According to DFT-PBE, OsPS (space group P21/c, #14) has a magnetic moment of 0.00 μB/atom. At the DFT-HSE06 level, vacancy-ordered double perovskite rubidium hexabromopalladate shows a computed least direct gap of 1.32 eV.